Computed values

Formula; Functional; 2p core-level shift (CLS) of the right-hand silicon atom [eV]
F–Si–Si–Br dimers at +2% strain; r2SCAN ΔSCF with a full core hole; 0.65